DFT results

When anatase TiO2 (110) (bulk I41/amd, free-standing slab, 13 cation layers) (clean surface) is calculated with LDA on r²SCAN+rVV10 geometries (remark: not checked against measurements; these methods wrongly put other TiO2 phases below rutile), the relative energy E_rel (bulk P42/mnm rutile = 0) is 313.9 meV per cation and the energy of the bulk counterpart above bulk rutile (P42/mnm) is -35.8 meV per cation.